Simulation summary

[LAK on r2SCAN geometries] amorphous In-Ga-Zn oxide (In:Ga:Zn = 3:2:1), In atom (neighbours O at 2.10, 2.11, 2.12, 2.14 and 2.23 Å; nearest metal Ga at 3.05 Å; 2.47 Å from the defect) at interstitial H (charge 0; as H on metal; nearest metals Ga at 1.9 Å, In at 2.4 Å, In at 2.5 Å, In at 2.6 Å and Ga at 2.9 Å) (remark: a learned potential made the glass; this form is never the stable one in HSE06): s contribution to the local spin moment in the PAW sphere = -0.005 electrons, atomic p spin population (PAW sphere) = -0.005 electrons, d spin density integrated over the atom's PAW sphere = 0.001 electrons
[HSE06 on r2SCAN geometries] Ga-Zn-O in the amorphous phase (Ga:Zn at. ratio 2:1), O atom (bonded to 2 Ga and 1 Zn; to 3 Ga and 1 Zn without the defect; 1.91 Å from the defect) at an O vacancy (charge +2; the missing O was bonded to 1 Ga and 2 Zn; nearest metals Ga at 1.9 Å, Zn at 2.9 Å, Ga at 2.9 Å, Zn at 3.0 Å and Zn at 3.1 Å) (remark: such values missed their lab check; a learned potential made the glass): oxygen-17 quadrupolar coupling C_Q = 4.09 MHz
[RPBE//r2SCAN+rVV10] GaAs(110), with one OH on each top Ga and one H on each top As, etch step *Ga + *OH + HF(g) + H2O(g) → *Ga-F + H2O(g) + H2O(g) (HF turning OH into H2O, with H2O as the proton's relay), 1.35 nm² cell (remark: not checked against measurements; the surface is metastable, as it has a lower form): energy barrier from the adsorbed state = 0.32 eV, energy of the transition state relative to the isolated reactants = -0.35 eV, transition-state energy relative to the adsorbed products = 0.44 eV
[transition-state theory on rev-vdW-DF2//r2SCAN+rVV10] bare NiSi(010), in the setting Pnma, whose b is the shortest axis, butanethiol adsorbed, 1.13 nm² cell (remark: not checked against measurements; the slab has a lower form): molecular desorption activation energy from the local Arrhenius slope at 250 °C = 1.08 eV, lg(k_des/s⁻¹), molecular desorption, T = 150 °C = 4.6, lg(k_des/s⁻¹), molecular desorption, T = 250 °C = 7.1, lg(k_des/s⁻¹), molecular desorption, T = 350 °C = 8.8, lg(k_des/s⁻¹), molecular desorption, T = 450 °C = 10.0
[LAK on r2SCAN geometries] non-crystalline In–Ga–Zn oxide with [In]:[Ga]:[Zn] = 2:2:1, O atom (bonded to 2 In, 1 Ga and 1 Zn; 3.48 Å from the defect) at interstitial H (charge -1; as H on metal; nearest metals Ga at 1.6 Å, In at 1.9 Å, Ga at 2.7 Å, Zn at 3.1 Å and Ga at 3.2 Å) (remark: such values missed their lab check; a learned potential made the glass; usually not the lowest form at this charge): oxygen-17 quadrupolar coupling C_Q = 4.24 MHz
[HISS] β-trisilicon tetranitride (#176), Fe interstitial defect (Fe(i)), net spin 2 μB at charge 0 and 3 μB at charge -1, in a metastable form at charge 0 (remark: a lower electronic state was found): total mass-weighted distortion ΔQ (0/-1) = 4.62 amu^½ Å, largest shift in atomic position between the relaxed 0 and -1 charge states = 0.48 Å
[PBE0-D3(BJ)//ωB97X-D3(BJ)] gaseous Si(OEt), name: ethoxosilicon (remark: not checked against measurements): IP_vert = 6.75 eV, adiabatic ionization energy = 6.23 eV, EA_vert = 0.40 eV, adiabatic electron affinity (EA_a) = 0.55 eV, anion VDE = 0.67 eV
[r2SCAN+rVV10] TaCl5 on fully dehydroxylated α-quartz SiO2(0001), closed by siloxane bridges, coverage 0.70 per nm², intact (remark: not checked against measurements): electronic adsorption energy ΔE_ads, exothermic negative = -0.42 eV
[LAK ΔSCF on r2SCAN geometries] non-crystalline In–Ga–Zn oxide with [In]:[Ga]:[Zn] = 3:1:2, O atom (neighbours Ga at 1.84 Å (which has 5 O), In at 2.07 Å (4 O), In at 2.15 Å (6 O); 3.86 Å from the defect) at interstitial H (charge -1; as H on metal; nearest metals Zn at 1.7 Å, In at 1.9 Å, In at 2.8 Å, Zn at 3.0 Å and Zn at 3.2 Å) (remark: not checked against measurements; a learned potential made the glass; usually not the lowest form at this charge; includes a lasting rearrangement of the glass; without the cell's charged background, about 0.2 eV higher per unit of positive charge): core-electron binding energy shift ΔCEBE of O 1s from the O mean in the defect-free film = -0.04 eV
[HSE06] diamond cubic elemental silicon, As interstitial defect (As(i)), net spin 0 μB at charge +1 and 1 μB at charge 0 (remark: one vibration describes it poorly; such barriers missed their lab check, and real ones can be far lower): classical barrier for hole capture at charge state 0 (configuration-coordinate diagram) = 0.05 eV, Marcus activation energy for hole capture by the defect in charge state 0 = 0.01 eV
[scalar-relativistic PBE0] S + Sc system (two neutral atoms in free space), lowest electronic state found, spin-unrestricted (remark: unlike r2SCAN's): twice the total spin projection (2S_z) at 0.4 Å = 3, twice the total spin projection (2S_z) at 1.2 Å = 1
[PBE0-D3(BJ)/SMD//B3LYP-D4 with 12 explicit outer waters] aqueous complexation reaction [Cr(H2O)6]³⁺ + C3H3N2⁻ = [Cr(C3H4N2)(OH)(H2O)4]²⁺ + H2O, ligand, in any protonation state: pyrazole (remark: the same calculation in ωB97M-V/SMD missed its lab check; the method's mean absolute error on like measurements is 2.2 log units): log K for binding at 25 °C = 15.3